Calculated properties

Compound; Symmetry; Theory; Reflectivity (450 nm) [%]; Reflectivity (550 nm) [%]; Reflectivity (633 nm) [%]; Reflectivity (650 nm) [%]
Ir2ZnIn4; R-3m; r2SCAN; 52; 53; 58; 58